Q: What does r2SCAN+rVV10 give for alpha-PbO2-type SnO2 (Pbcn)?
A: The modulus of rigidity is 91 GPa and the Young's modulus E is 239 GPa.
Experimentally, SnO2 (P42/mnm) has a Young's modulus of 263 GPa (298 K). Experimentally, SnO2 (cassiterite (rutile structure), P42/mnm) has a shear modulus of 101.8 GPa (298 K, isotropic average).